Simulation summary

1. O vacancy with added H near the amorphous SiO₂/amorphous InGaZnO₄ interface (model 2), 0.5 Å into the amorphous InGaZnO4 from interface 2: TASK (remark: one site in one model; shallow levels aren't counted; the passivant doesn't stay bonded at the defect; includes a wider rearrangement of the stack) q(E_F = E_VBM), a-InGaZnO₄ 3 e, defect charge state with the Fermi level at the conduction band edge of amorphous InGaZnO₄ 1 e